Q: What does DD-PBE0 give for interstitial H in non-crystalline Sn-Zn oxide of metal ratio Sn:Zn = 2:1 (12 sampled electron trap sites, E_F at the CBM) (remark: a learned potential made the glass; not checked against measurements)?
A: The fraction of sites for which q = +1 is the stable charge state is 83 % and the fraction of sites for which q = -1 is the stable charge state is 17 %.

Q: What does HSE06 (relaxed in HSE06) give for interstitial H in non-crystalline In-Ta oxide of metal ratio In:Ta = 5:1 (7 sampled electron trap sites, E_F at the CBM) (remark: a learned potential made the glass; not checked against measurements; single trapped electrons weren't searched, and may be lower in hybrids)?
A: The fraction of sites for which q = +1 is the stable charge state is 100 %.

Q: What does r²SCAN give for H_O (one H on an O site) in amorphous In-Al-Zn oxide with In:Al:Zn = 3:1:2 (12 sampled electron trap sites, E_F at the CBM) (remark: a learned potential made the glass; not checked against measurements)?
A: The fraction of sites for which q = +1 is the stable charge state is 100 %.